Simulation summary

compound	system	theory	N(E) within ~0.2 eV of E$_F$ [states/eV per atom]
SnMoTe4	sheet	DFT-r2SCAN	0.634